{"compound": "silver aluminium oxide", "space_group": "P6_3/mmc, hexagonal", "system": "+1.2% (11-20) biaxial strain", "method": "DFT (PBEsol)", "calculated direct gap E_g,dir [eV]": 2.400}
{"compound": "CsBiSSe", "space_group": "R3m", "method": "r2SCAN+SOC", "calculated direct gap E_g,dir [eV]": 1.339}
{"compound": "Mg2Zn3Se2O3", "space_group": "P1, triclinic", "method": "CAM-B3LYP", "calculated direct gap E_g,dir [eV]": 4.969}
{"compound": "CaAt2", "space_group": "P-3m1", "system": "+3% biaxial strain in the (0001) plane, other dimensions held", "method": "CAM-B3LYP", "calculated direct gap E_g,dir [eV]": 6.392}
{"compound": "YScAl4N6", "space_group": "Pm, monoclinic", "system": "+2.4% axial strain in the [001] direction", "method": "DFT (PBEsol)", "calculated direct gap E_g,dir [eV]": 1.210}
{"compound": "Mg3Al3Si2TaO14", "space_group": "P321", "method": "r2SCAN meta-GGA", "calculated direct gap E_g,dir [eV]": 5.056}
{"compound": "LiC2Se2", "space_group": "C2/m", "method": "HSE06 hybrid DFT", "calculated direct gap E_g,dir [eV]": 1.533, "hole eff. mass (directional harmonic avg.) [mₑ]": 0.565}
{"compound": "chalcopyrite copper aluminum selenide", "expt.": "band gap = 2.7 eV (chalcopyrite, direct)", "method": "DFT (PBEsol)", "calculated direct gap E_g,dir [eV]": 0.921}
{"compound": "Fe4Si3Ge3", "space_group": "C222, orthorhombic", "system": "+0.75% axial strain in the [001] direction", "method": "r2SCAN meta-GGA", "calculated direct gap E_g,dir [eV]": 0.300}
{"compound": "BaAgBiS3", "space_group": "P21/m", "method": "MVS", "calculated direct gap E_g,dir [eV]": 1.779}
{"compound": "In4Ga2P5As", "space_group": "P3m1, trigonal", "system": "+3% axial strain in the [1-100] direction", "method": "evGW0@r2SCAN", "calculated direct gap E_g,dir [eV]": 0.816}
{"compound": "Ca5MgTe5S", "space_group": "Cm", "system": "+1.5% biaxial strain in the (100) plane, other dimensions held", "method": "HSE12", "calculated direct gap E_g,dir [eV]": 3.061}